r2SCAN+U gives Rb3VBr3Cl2 (P63/mcm) a net spin moment of 0.00 μB/atom.
DFT-r2SCAN gives MgPdSi (magnesium palladium silicide) (#189) a net spin moment of 0.00 μB/atom.
r2SCAN+rVV10 predicts that K5NaP2 (P3m1) has a net spin moment of 0.00 μB/atom.
r2SCAN+U gives CuCoMnF6 (copper cobalt manganese fluoride) (#5) a net spin moment of 0.78 μB/atom.
DFT-PBE gives V5CN4 (#38) a net spin moment of 0.00 μB/atom.
DFT-r2SCAN gives delta-TaNi3 a net spin moment of 0.00 μB/atom.
r2SCAN+rVV10 gives Rb5Pd2Cl9 (rubidium palladium chloride) (#10) a net spin moment of 0.00 μB/atom.
DFT-r2SCAN gives the Ni-Ga-Bi compound Ni2Ga3Bi (#166) a net spin moment of 0.00 μB/atom.
DFT-HSE06 predicts that AgAuO2 (silver gold oxide) (#14) has a net spin moment of 0.00 μB/atom.
DFT-r2SCAN gives chalcopyrite ZnSnAs2 (#122) a net spin moment of 0.00 μB/atom.
r2SCAN+rVV10 gives (H3O)2Sr(SO4)2 (P-3) a net spin moment of 0.00 μB/atom.
DFT-r2SCAN gives the Mo-Ga compound MoGa2 (#70) a net spin moment of 0.00 μB/atom.
DFT-r2SCAN gives Ba4Sb3 (barium antimonide) (#220) a net spin moment of 0.00 μB/atom.
DFT-r2SCAN predicts that the Li-Nd-Cu compound Li5NdCu2 (#65) (remark: 4f moments left out) has a net spin moment of 0.00 μB/atom.
r2SCAN+rVV10 gives Rb2SnTeO6 (P-31c) a net spin moment of 0.00 μB/atom.
DFT-r2SCAN predicts that Rb2AgAu (Fm-3m) has a net spin moment of 0.00 μB/atom.